DFT results

TM gives PdTiZr (Cmcm, No. 63) a formation energy per atom of -0.4 eV/atom.
HSE06 hybrid DFT predicts that Ag2Ca3Si (P4/mmm, No. 123) has a formation energy per atom of -0.3 eV/atom.
vdW-DF3-opt1 predicts that IrLiPSc (F-43m, No. 216) has a formation energy per atom of -0.8 eV/atom.
MACE-MPA-0 (machine-learned potential) gives IrRuGe4 (P4/mmm) a formation energy per atom of -0.2 eV/atom.
DFT (PBEsol) gives Mg2CdZnS4 (P3m1) a formation energy per atom of -1.1 eV/atom.
HSE06 hybrid DFT gives AlF6Ni (R-3, No. 148) a formation energy per atom of -2.8 eV/atom.
LDA+SOC predicts that CMoNTa (Imm2, No. 44) (remark: doubtful: it includes the strain energy of another functional's geometry) has a formation energy per atom of -0.8 eV/atom.
rev-vdW-DF2 gives TiRhCo4 (F-43m) (remark: doubtful: it includes the strain energy of another functional's geometry) a formation energy per atom of -0.2 eV/atom.
r2SCAN+D3(BJ) predicts that Al4AsP3 (P3m1, No. 156) has a formation energy per atom of -0.7 eV/atom.
r2SCAN meta-GGA gives K2SeSnTe (P21/m, No. 11) a formation energy per atom of -1.0 eV/atom.
DFT (PBEsol) predicts that IrNbTa2 (P4/mmm, No. 123) has a formation energy per atom of -0.4 eV/atom.
r2SCAN meta-GGA predicts that Au2BaCa (P4/mmm, No. 123) has a formation energy per atom of -0.8 eV/atom.